C15H12BrN3O (space group P21)
functional: r2SCAN+rVV10
2p orbital population per C atom (occupied states): 2.8
centroid of the occupied C 2p PDOS (E_VBM = 0): -4.39 eV
1s orbital population per H atom (occupied states): 0.7
centroid of the occupied H 1s PDOS (E_VBM = 0): -5.27 eV
2p orbital population per O atom (occupied states): 4.6
centroid of the occupied O 2p PDOS (E_VBM = 0): -3.21 eV

LaZnGeO (space group P4/nmm)
functional: r2SCAN
4s orbital population per Ge atom (occupied states): 1.6
centre of gravity of the occupied Ge 4s states with respect to the Fermi energy: -8.21 eV
4p orbital population per Ge atom (occupied states): 3.5
centre of gravity of the occupied Ge 4p states with respect to the Fermi energy: -2.10 eV
2p orbital population per O atom (occupied states): 4.7
centre of gravity of the occupied O 2p states with respect to the Fermi energy: -3.80 eV

CuAg2Al6 (space group Immm)
functional: r2SCAN
3d orbital population per Cu atom (occupied states): 9.7
centre of gravity of the occupied Cu 3d states with respect to the Fermi energy: -4.35 eV
4d orbital population per Ag atom (occupied states): 9.6
centre of gravity of the occupied Ag 4d states with respect to the Fermi energy: -6.46 eV
3p orbital population per Al atom (occupied states): 2.2
centre of gravity of the occupied Al 3p states with respect to the Fermi energy: -3.49 eV

NiSc7I12 (space group R-3)
functional: r2SCAN+rVV10
3d orbital population per Ni atom (occupied states): 8.7
centroid of the occupied Ni 3d PDOS (E_VBM = 0): -2.89 eV
3d orbital population per Sc atom (occupied states): 1.8
centroid of the occupied Sc 3d PDOS (E_VBM = 0): -2.60 eV
5p orbital population per I atom (occupied states): 5.4
centroid of the occupied I 5p PDOS (E_VBM = 0): -4.22 eV

Ba3RhO6 (space group C2/m)
functional: r2SCAN
5p orbital population per Ba atom (occupied states): 5.8
centroid of the occupied Ba 5p PDOS (E_VBM = 0): -10.97 eV
4d orbital population per Rh atom (occupied states): 6.4
centroid of the occupied Rh 4d PDOS (E_VBM = 0): -4.71 eV
2p orbital population per O atom (occupied states): 5.1
centroid of the occupied O 2p PDOS (E_VBM = 0): -1.85 eV

NaTlGeCl4 (space group P21/m)
functional: r2SCAN+rVV10
6s orbital population per Tl atom (occupied states): 1.9
centroid of the occupied Tl 6s PDOS (E_VBM = 0): -3.31 eV
6p orbital population per Tl atom (occupied states): 0.8
4s orbital population per Ge atom (occupied states): 1.8
centroid of the occupied Ge 4s PDOS (E_VBM = 0): -5.26 eV
4p orbital population per Ge atom (occupied states): 1.7

Y3NCl6 (space group P-1)
functional: r2SCAN
4d orbital population per Y atom (occupied states): 1.4
centroid of the occupied Y 4d PDOS (E_VBM = 0): -2.39 eV
2p orbital population per N atom (occupied states): 4.1
centroid of the occupied N 2p PDOS (E_VBM = 0): -0.57 eV
3p orbital population per Cl atom (occupied states): 5.4
centroid of the occupied Cl 3p PDOS (E_VBM = 0): -2.46 eV

La6Al2C (space group Fm-3m)
functional: r2SCAN
2p orbital population per C atom (occupied states): 2.9
centre of gravity of the occupied C 2p states with respect to the Fermi energy: -2.49 eV

MnO(SO4) (space group Pnma)
functional: r2SCAN+U
3d orbital population per Mn atom (occupied states): 4.8
centroid of the occupied Mn 3d PDOS (E_VBM = 0): -4.30 eV
3p orbital population per S atom (occupied states): 1.2
centroid of the occupied S 3p PDOS (E_VBM = 0): -7.67 eV
2p orbital population per O atom (occupied states): 4.8
centroid of the occupied O 2p PDOS (E_VBM = 0): -3.96 eV

CePd2Sn4 (space group Cmcm)
functional: r2SCAN
5s orbital population per Sn atom (occupied states): 1.4
centre of gravity of the occupied Sn 5s states with respect to the Fermi energy: -7.35 eV
5p orbital population per Sn atom (occupied states): 2.6
centre of gravity of the occupied Sn 5p states with respect to the Fermi energy: -2.99 eV

C4S3Cl4 (space group P-1)
functional: r2SCAN+rVV10
2p orbital population per C atom (occupied states): 3.0
3p orbital population per S atom (occupied states): 3.8
centroid of the occupied S 3p PDOS (E_VBM = 0): -3.59 eV
3p orbital population per Cl atom (occupied states): 5.1
centroid of the occupied Cl 3p PDOS (E_VBM = 0): -3.53 eV

RbAtBr2 (space group R-3m)
functional: r2SCAN+rVV10
4p orbital population per Rb atom (occupied states): 6.0
centroid of the occupied Rb 4p PDOS (E_VBM = 0): -9.92 eV
6p orbital population per At atom (occupied states): 4.8
centroid of the occupied At 6p PDOS (E_VBM = 0): -1.15 eV
4p orbital population per Br atom (occupied states): 5.5
centroid of the occupied Br 4p PDOS (E_VBM = 0): -2.02 eV

EuAmZrTiO6 (space group F-43m)
functional: r2SCAN+U
5f orbital population per Am atom (occupied states): 6.8
centre of gravity of the occupied Am 5f states with respect to the Fermi energy: -0.32 eV
4d orbital population per Zr atom (occupied states): 1.8
centre of gravity of the occupied Zr 4d states with respect to the Fermi energy: -6.30 eV
3d orbital population per Ti atom (occupied states): 1.9
centre of gravity of the occupied Ti 3d states with respect to the Fermi energy: -6.13 eV

RhPt6Au (space group P4/mmm)
functional: r2SCAN
4d orbital population per Rh atom (occupied states): 8.1
centre of gravity of the occupied Rh 4d states with respect to the Fermi energy: -2.85 eV
5d orbital population per Pt atom (occupied states): 8.9
centre of gravity of the occupied Pt 5d states with respect to the Fermi energy: -3.31 eV
5d orbital population per Au atom (occupied states): 9.7
centre of gravity of the occupied Au 5d states with respect to the Fermi energy: -4.42 eV

Ba2SmInSe5 (space group Cmc21)
functional: r2SCAN+rVV10
5p orbital population per Ba atom (occupied states): 6.0
centroid of the occupied Ba 5p PDOS (E_VBM = 0): -12.17 eV
5d orbital population per Sm atom (occupied states): 1.9
5s orbital population per In atom (occupied states): 1.0
centroid of the occupied In 5s PDOS (E_VBM = 0): -5.86 eV
5p orbital population per In atom (occupied states): 1.6

LaYNi2Si2 (space group P-3m1)
functional: r2SCAN
3d orbital population per Ni atom (occupied states): 8.9
centre of gravity of the occupied Ni 3d states with respect to the Fermi energy: -1.91 eV
3p orbital population per Si atom (occupied states): 3.2
centre of gravity of the occupied Si 3p states with respect to the Fermi energy: -2.50 eV

CrTiTaO6 (space group P42nm)
functional: r2SCAN+U
3d orbital population per Cr atom (occupied states): 4.0
centroid of the occupied Cr 3d PDOS (E_VBM = 0): -2.14 eV
3d orbital population per Ti atom (occupied states): 1.8
centroid of the occupied Ti 3d PDOS (E_VBM = 0): -4.06 eV
5d orbital population per Ta atom (occupied states): 2.3
centroid of the occupied Ta 5d PDOS (E_VBM = 0): -4.63 eV

CeCdV2O8 (space group I-4m2)
functional: r2SCAN
5d orbital population per Ce atom (occupied states): 1.3
centroid of the occupied Ce 5d PDOS (E_VBM = 0): -2.79 eV
4f orbital population per Ce atom (occupied states): 0.8
centroid of the occupied Ce 4f PDOS (E_VBM = 0): -1.44 eV
4d orbital population per Cd atom (occupied states): 10
centroid of the occupied Cd 4d PDOS (E_VBM = 0): -5.85 eV

RuRh5Pd2 (space group I4/mmm)
functional: r2SCAN
4d orbital population per Ru atom (occupied states): 7.1
centre of gravity of the occupied Ru 4d states with respect to the Fermi energy: -3.26 eV
4d orbital population per Rh atom (occupied states): 8.1
centre of gravity of the occupied Rh 4d states with respect to the Fermi energy: -3.03 eV
4d orbital population per Pd atom (occupied states): 9.2
centre of gravity of the occupied Pd 4d states with respect to the Fermi energy: -3.13 eV

K2ThF6 (space group Immm)
functional: r2SCAN
2p orbital population per F atom (occupied states): 5.6
centroid of the occupied F 2p PDOS (E_VBM = 0): -0.97 eV

Sr3LaMn4O10 (space group Pm)
functional: r2SCAN+U
2p orbital population per O atom (occupied states): 5.1
centre of gravity of the occupied O 2p states with respect to the Fermi energy: -4.12 eV

LaIn2GaI6 (space group R3)
functional: r2SCAN+rVV10
4s orbital population per Ga atom (occupied states): 1.9
centroid of the occupied Ga 4s PDOS (E_VBM = 0): -3.63 eV
4p orbital population per Ga atom (occupied states): 1.1
5p orbital population per I atom (occupied states): 5.2
centroid of the occupied I 5p PDOS (E_VBM = 0): -2.14 eV

Ba4CaAl5Sn (space group P-6m2)
functional: r2SCAN
5p orbital population per Ba atom (occupied states): 5.9
centre of gravity of the occupied Ba 5p states with respect to the Fermi energy: -14.07 eV
3p orbital population per Al atom (occupied states): 2.6
centre of gravity of the occupied Al 3p states with respect to the Fermi energy: -2.18 eV
5s orbital population per Sn atom (occupied states): 1.7
centre of gravity of the occupied Sn 5s states with respect to the Fermi energy: -6.51 eV

In2Sn3S7 (space group P21/m)
functional: r2SCAN
3p orbital population per S atom (occupied states): 4.6
centroid of the occupied S 3p PDOS (E_VBM = 0): -2.91 eV